Cl diffusion along the coincidence interface of Ir(111) with two sheets of graphene, cell matching 13:16, misorientation 13.9°, strain on graphene -0.5%/-0.5% by RPBE+D4 (remark: the same calculation in r2SCAN missed its lab check; an idealized interface; its electronic state is unsure; its dispersion energy is unsure) -> E_segr vs the solute in its ground-state site in bulk Ir (<0 = bound) -4.48 eV
grain boundary diffusion of N along the Σ5 (210)[001] symmetric tilt grain boundary in fcc Ir by DFT-r2SCAN (remark: this method missed its lab check) -> E_segr vs the solute in its ground-state site in bulk Ir (<0 = bound) -1.22 eV
Cl diffusion along the coincidence interface of Ir(111) with bcc Ta(110), coincidence lattice with 6:5 surface cells, θ = 19.5°, ε(Ta) = 0.8%, -1.3% by DFT-r2SCAN (remark: this method missed its lab check; an idealized interface; metastable, as the host can rebuild around the defect) -> E_segr vs the solute in its ground-state site in bulk Ir (<0 = bound) -1.74 eV
Sn diffusion along the coincidence interface of Ir(111) with Ti-terminated TiN(111), matched at 16:13 surface cells, rotated by 13.9°, TiN strained by 0.8% and 0.8% by RPBE (remark: the same calculation in r2SCAN missed its lab check; an idealized interface; metastable, as the host can rebuild around the defect) -> E_segr vs the solute in its ground-state site in bulk Ir (<0 = bound) -0.37 eV
N diffusion along the coincidence-site-lattice interface between Ir(111) and O-terminated α-quartz SiO2(0001), 13:4 surface unit cells, twist angle 13.9°, in-plane strain in SiO2 of -0.4% and -0.4% by DFT-r2SCAN (remark: this method missed its lab check; an idealized interface; some host atoms leave their sites in the lowest form) -> E_segr vs the solute in its ground-state site in bulk Ir (<0 = bound) -2.13 eV